First-principles data

## gaseous SiMe3(StBu), name: (tert-butanethiolato)trimethylsilane
G0W0@ωB97X-D3(BJ)//ωB97X-D3(BJ) results
EB of occupied level 1 (numbered from the HOMO, degenerate levels grouped): 8.7 eV
EB of occupied level 2 (numbered from the HOMO, degenerate levels grouped): 10.0 eV
EB of occupied level 3 (numbered from the HOMO, degenerate levels grouped): 10.7 eV
EB of occupied level 4 (numbered from the HOMO, degenerate levels grouped): 11.1 eV
EB of occupied level 5 (numbered from the HOMO, degenerate levels grouped): 11.5 eV
EB of occupied level 6 (numbered from the HOMO, degenerate levels grouped): 12.1 eV

## gaseous SiMe(NH2)3, name: triamino(methyl)silane
G0W0@ωB97X-D3(BJ)//ωB97X-D3(BJ) results
EB of occupied level 1 (numbered from the HOMO, degenerate levels grouped): 9.3 eV
EB of occupied level 2 (numbered from the HOMO, degenerate levels grouped): 9.7 eV
EB of occupied level 3 (numbered from the HOMO, degenerate levels grouped): 10.5 eV
EB of occupied level 4 (numbered from the HOMO, degenerate levels grouped): 11.8 eV
EB of occupied level 5 (numbered from the HOMO, degenerate levels grouped): 13.5 eV
EB of occupied level 6 (numbered from the HOMO, degenerate levels grouped): 13.5 eV

## gaseous P(OH)2, name: dihydroxophosphorus
G0W0@ωB97X-D3(BJ)//ωB97X-D3(BJ) results
remark: not checked against measurements
EB of occupied level 1 (numbered from the HOMO, degenerate levels grouped): 7.7 eV
EB of occupied level 2 (numbered from the HOMO, degenerate levels grouped): 11.3 eV
EB of occupied level 3 (numbered from the HOMO, degenerate levels grouped): 12.0 eV
EB of occupied level 4 (numbered from the HOMO, degenerate levels grouped): 12.8 eV
EB of occupied level 5 (numbered from the HOMO, degenerate levels grouped): 13.4 eV
EB of occupied level 6 (numbered from the HOMO, degenerate levels grouped): 13.8 eV

## gaseous MgCl(NCO), name: chloro(isocyanato)magnesium
G0W0@ωB97X-D3(BJ)//ωB97X-D3(BJ) results
EB of occupied level 1 (numbered from the HOMO, degenerate levels grouped): 11.0 eV

## gaseous [ZnBr2]2, name: zinc dibromide dimer
G0W0@ωB97X-D3(BJ)//ωB97X-D3(BJ) results
EB of occupied level 1 (numbered from the HOMO, degenerate levels grouped): 10.6 eV

## gaseous SnCl2(OEt), name: dichloro(ethoxo)tin
G0W0@ωB97X-D3(BJ)//ωB97X-D3(BJ) results
remark: not checked against measurements
EB of occupied level 1 (numbered from the HOMO, degenerate levels grouped): 9.4 eV
EB of occupied level 2 (numbered from the HOMO, degenerate levels grouped): 10.7 eV
EB of occupied level 3 (numbered from the HOMO, degenerate levels grouped): 11.0 eV
EB of occupied level 4 (numbered from the HOMO, degenerate levels grouped): 11.1 eV
EB of occupied level 5 (numbered from the HOMO, degenerate levels grouped): 11.6 eV
EB of occupied level 6 (numbered from the HOMO, degenerate levels grouped): 11.8 eV

## gaseous FeCp(NH2), name: amido(cyclopentadienyl)iron
G0W0@ωB97X-D3(BJ)//ωB97X-D3(BJ) results
remark: not checked against measurements
EB of occupied level 1 (numbered from the HOMO, degenerate levels grouped): 7.7 eV
EB of occupied level 2 (numbered from the HOMO, degenerate levels grouped): 7.8 eV
EB of occupied level 3 (numbered from the HOMO, degenerate levels grouped): 8.3 eV
EB of occupied level 4 (numbered from the HOMO, degenerate levels grouped): 8.6 eV
EB of occupied level 5 (numbered from the HOMO, degenerate levels grouped): 9.0 eV
EB of occupied level 6 (numbered from the HOMO, degenerate levels grouped): 9.1 eV

## gaseous NFBr, name: bromofluoronitrogen
G0W0@ωB97X-D3(BJ)//ωB97X-D3(BJ) results
remark: not checked against measurements
EB of occupied level 1 (numbered from the HOMO, degenerate levels grouped): 10.8 eV
EB of occupied level 2 (numbered from the HOMO, degenerate levels grouped): 11.7 eV
EB of occupied level 3 (numbered from the HOMO, degenerate levels grouped): 11.9 eV
EB of occupied level 4 (numbered from the HOMO, degenerate levels grouped): 12.2 eV
EB of occupied level 5 (numbered from the HOMO, degenerate levels grouped): 12.6 eV
EB of occupied level 6 (numbered from the HOMO, degenerate levels grouped): 13.0 eV

## gaseous ReO3(NH2), name: amidotrioxorhenium
G0W0@ωB97X-D3(BJ)//ωB97X-D3(BJ) results
remark: not checked against measurements
EB of occupied level 1 (numbered from the HOMO, degenerate levels grouped): 11.2 eV
EB of occupied level 2 (numbered from the HOMO, degenerate levels grouped): 11.7 eV
EB of occupied level 3 (numbered from the HOMO, degenerate levels grouped): 12.2 eV
EB of occupied level 4 (numbered from the HOMO, degenerate levels grouped): 12.7 eV
EB of occupied level 5 (numbered from the HOMO, degenerate levels grouped): 14.3 eV
EB of occupied level 6 (numbered from the HOMO, degenerate levels grouped): 14.7 eV

## gaseous RhCp(vtms)(CO), name: carbonyl(cyclopentadienyl)(vinyltrimethylsilane)rhodium
G0W0@ωB97X-D3(BJ)//ωB97X-D3(BJ) results
remark: not checked against measurements
EB of occupied level 1 (numbered from the HOMO, degenerate levels grouped): 7.4 eV
EB of occupied level 2 (numbered from the HOMO, degenerate levels grouped): 8.2 eV
EB of occupied level 3 (numbered from the HOMO, degenerate levels grouped): 8.9 eV
EB of occupied level 4 (numbered from the HOMO, degenerate levels grouped): 9.3 eV
EB of occupied level 5 (numbered from the HOMO, degenerate levels grouped): 9.3 eV
EB of occupied level 6 (numbered from the HOMO, degenerate levels grouped): 10.4 eV

## gaseous MgCp2(NH3), name: amminebis(cyclopentadienyl)magnesium
G0W0@ωB97X-D3(BJ)//ωB97X-D3(BJ) results
EB of occupied level 1 (numbered from the HOMO, degenerate levels grouped): 7.5 eV

## gaseous SiF2(NH3), name: amminedifluorosilicon
G0W0@ωB97X-D3(BJ)//ωB97X-D3(BJ) results
EB of occupied level 1 (numbered from the HOMO, degenerate levels grouped): 8.8 eV
EB of occupied level 2 (numbered from the HOMO, degenerate levels grouped): 13.8 eV
EB of occupied level 3 (numbered from the HOMO, degenerate levels grouped): 14.1 eV
EB of occupied level 4 (numbered from the HOMO, degenerate levels grouped): 14.5 eV
EB of occupied level 5 (numbered from the HOMO, degenerate levels grouped): 15.4 eV
EB of occupied level 6 (numbered from the HOMO, degenerate levels grouped): 15.9 eV

## gaseous BCl(NH3), name: amminechloroboron
G0W0@ωB97X-D3(BJ)//ωB97X-D3(BJ) results
EB of occupied level 1 (numbered from the HOMO, degenerate levels grouped): 7.3 eV
EB of occupied level 2 (numbered from the HOMO, degenerate levels grouped): 11.7 eV
EB of occupied level 3 (numbered from the HOMO, degenerate levels grouped): 12.0 eV
EB of occupied level 4 (numbered from the HOMO, degenerate levels grouped): 13.8 eV
EB of occupied level 5 (numbered from the HOMO, degenerate levels grouped): 17.4 eV
EB of occupied level 6 (numbered from the HOMO, degenerate levels grouped): 19.3 eV

## gaseous MoO(Me-amd)2, name: bis(N,N'-dimethylacetamidinato)oxomolybdenum
G0W0@ωB97X-D3(BJ)//ωB97X-D3(BJ) results
remark: not checked against measurements
EB of occupied level 1 (numbered from the HOMO, degenerate levels grouped): 5.8 eV
EB of occupied level 2 (numbered from the HOMO, degenerate levels grouped): 7.8 eV
EB of occupied level 3 (numbered from the HOMO, degenerate levels grouped): 8.3 eV
EB of occupied level 4 (numbered from the HOMO, degenerate levels grouped): 9.7 eV
EB of occupied level 5 (numbered from the HOMO, degenerate levels grouped): 10.5 eV
EB of occupied level 6 (numbered from the HOMO, degenerate levels grouped): 10.8 eV

## gaseous AlBr3(thf), name: tribromo(tetrahydrofuran)aluminium
G0W0@ωB97X-D3(BJ)//ωB97X-D3(BJ) results
EB of occupied level 1 (numbered from the HOMO, degenerate levels grouped): 10.0 eV

## gaseous ZrCl2(NEtMe), name: dichloro(ethylmethylamido)zirconium
G0W0@ωB97X-D3(BJ)//ωB97X-D3(BJ) results
remark: not checked against measurements
EB of occupied level 1 (numbered from the HOMO, degenerate levels grouped): 7.0 eV
EB of occupied level 2 (numbered from the HOMO, degenerate levels grouped): 9.3 eV
EB of occupied level 3 (numbered from the HOMO, degenerate levels grouped): 11.3 eV
EB of occupied level 4 (numbered from the HOMO, degenerate levels grouped): 11.5 eV
EB of occupied level 5 (numbered from the HOMO, degenerate levels grouped): 11.7 eV
EB of occupied level 6 (numbered from the HOMO, degenerate levels grouped): 12.3 eV